First-principles data

Crystal	Space group	Method	Result
HfGe4O10	C2/m	r2SCAN	mass density 6.57 g/cm3; cohesive energy per atom 5.47 eV atom⁻¹
La2Pd3Ga2	Cmcm	r2SCAN	volume 21.2 Å^3/atom